Calculated properties

formula	space group	method	result
Zr4CN3	P4/mmm	WC	energy of formation -1.72 eV per atom
WZrN	P3m1	DFT (r2SCAN)	volume 13.9 Å³ per atom